compound; space group; system; functional; computed largest energy gap near the Fermi level [eV]; computed occupied-unoccupied gap [eV]
ordered Cd0.25Hg0.75Se0.75Te0.25; #160; neutral Se vacancy, 32-site supercell; DFT (PBEsol); 0.418; 0.418
CsF2; #139; neutral Cs self-interstitial, 30-site supercell; DFT (PBEsol); 0.988; 0.988